Computed values

According to r2SCAN, Eu2 Ga3 Ge1 (P-6m2, hexagonal) has a calculated density of 6.90 g cm⁻³, an E$_{coh}$ of 3.46 eV/atom and a density of states at the Fermi level of 0.61 per eV per atom.